Task: estimate the HSE06 on r²SCAN geometries result for an O atom (bonded to 1 In, 1 Ga and 2 Zn; 3.44 Å from the defect) at an O vacancy (charge +2; the missing O was bonded to 2 In, 1 Ga and 1 Zn; nearest metals Zn at 2.5 Å, In at 2.5 Å, Ga at 2.7 Å, In at 2.8 Å and Zn at 3.1 Å) in amorphous InGaZnO4 (remark: such values missed their lab check; a learned potential made the glass; the sign means little, as η is near 1).
Answer: ¹⁷O QCC (C_Q) 3.30 MHz